Simulation summary

Sc4Zr3O12 [P1] by r²SCAN → index of refraction (polarization at polar angle 47° from z, azimuth 45° from x) 2.123, index of refraction (polarization at polar angle 55° from z, azimuth −86° from x) 2.157, index of refraction (polarization at polar angle 63° from z, azimuth 163° from x) 2.160
PbGa2O4 [Ama2] by r²SCAN → refractive index na (E ∥ a) 1.965, n (E ∥ b) 1.946, refractive index for polarisation parallel to the c-axis 1.983
HIO3 [P212121] by r2SCAN and r2SCAN+rVV10 → refractive index na (E ∥ a) 1.924, n (E ∥ b) 2.096, refractive index for polarisation parallel to the c-axis 2.038; vs measured: refractive index 1.95 (at 589 nm, biaxial crystal), refractive index 1.96 (α, single crystal, at 633 nm, along c)
AsS2 [P21] by r²SCAN → n (E ∥ b) 2.587, index of refraction (polarization at polar angle 89° from z, azimuth 180° from x) 2.732, index of refraction (polarization at polar angle 1° from z, azimuth 0° from x) 2.842